At the hybrid DFT (HSE06) level, ZnWO<sub>4</sub>(010) [P2<sub>1</sub>/c] (film thickness 9.3 Å) shows a surface energy γ of -0.1 J/m2.

At the DFT (r2SCAN) level, TiNi<sub>8</sub>(100) [I4/mmm] (film thickness 7.4 Å) shows a surface energy γ of 2.6 J/m2.